First-principles data

r2SCAN run on GaCr3N (001) surface [P-4m2] finished: surface energy γ = 1.6 J m⁻²
r2SCAN run on half-Heusler NiMgSb (100) surface, spin-paired calculation finished: surface energy γ = 1.2 J m⁻²
r2SCAN run on Ru5Zr2Si3 (061) surface [Cmc21] finished: surface energy γ = 2.4 J m⁻²
r2SCAN run on HfGe2O6 (100) surface [C2/c] finished: surface energy γ = 0.9 J m⁻²
r2SCAN run on Mn3C2 (10-14) surface [R-3c] finished: surface energy γ = 2.1 J m⁻²
r2SCAN run on FeSi-type OsSi [P213], (221) surface (remark: may be polar) finished: surface energy γ = 2.5 J m⁻²
r2SCAN run on OsSc3C4 (112) surface [Immm] finished: surface energy γ = 1.7 J m⁻²
r2SCAN run on γ-molybdenum monocarbide (20-21) surface finished: surface energy γ = 3.4 J m⁻²
r2SCAN+rVV10 run on Bi5InHg2 (11-1) surface [Cm] (remark: perhaps lowered by a distortion) finished: surface energy γ = 0.4 J m⁻²
r2SCAN run on Rh4InAs3 [Imm2], (101) surface finished: surface energy γ = 1.1 J m⁻²
r2SCAN run on δ′-strontium metasilicate (10-2) surface finished: surface energy γ = 0.9 J m⁻²
r2SCAN run on B20 MnSi [P213], (110) surface finished: surface energy γ = 1.8 J m⁻²
r2SCAN run on Ru5MnTi6 (100) surface [Immm], spin-paired calculation finished: surface energy γ = 2.9 J m⁻²
r2SCAN run on Hf7CeO16 (001) surface [P1] finished: surface energy γ = 1.5 J m⁻²
r2SCAN run on PtIn2 [Fm-3m], (111) surface finished: surface energy γ = 0.9 J m⁻²
r2SCAN run on scheelite-type silver pertechnetate (213) surface finished: surface energy γ = 0.3 J m⁻²
r2SCAN run on Al3IrSc4 (010) surface [Pmmm] finished: surface energy γ = 1.4 J m⁻²
r2SCAN run on CoHfSi (210) surface [Pnma] finished: surface energy γ = 2.3 J m⁻²
r2SCAN run on Pt5SiSb (112) surface [P4/mmm] finished: surface energy γ = 1.3 J m⁻²
r2SCAN+rVV10 run on RaSbO2Br [Cmcm], (130) surface finished: surface energy γ = 0.4 J m⁻²
r2SCAN run on Tc2WSc (221) surface [Fm-3m] finished: surface energy γ = 2.8 J m⁻²
r2SCAN+rVV10 run on AuSrP (11-24) surface [P63/mmc] finished: surface energy γ = 0.9 J m⁻²
r2SCAN run on Ba2BiTaO6 [C2/m], (20-1) surface finished: surface energy γ = 0.7 J m⁻²
r2SCAN run on PtNbGe (112) surface [Pnma] finished: surface energy γ = 1.5 J m⁻²
r2SCAN run on Mg2CaSb2 (0001) surface [P-3m1] finished: surface energy γ = 0.6 J m⁻²
r2SCAN+rVV10 run on GeI3 [Pnma], (021) surface finished: surface energy γ = 0.1 J m⁻²
r2SCAN run on Mg2SrP2 (20-21) surface [P-3m1] finished: surface energy γ = 0.8 J m⁻²
r2SCAN+rVV10 run on Bi2O2S [Pnnm], (031) surface finished: surface energy γ = 0.7 J m⁻²
r2SCAN run on CdAlSbTe [R3m], (10-14) surface finished: surface energy γ = 0.6 J m⁻²
r2SCAN run on NaSbF6 [Fm-3m], (110) surface finished: surface energy γ = 0.2 J m⁻²
r2SCAN+rVV10 run on HgSbAs (301) surface [I212121] finished: surface energy γ = 0.5 J m⁻²
r2SCAN run on ZnSc4S2 (131) surface [Cmcm] finished: surface energy γ = 1.1 J m⁻²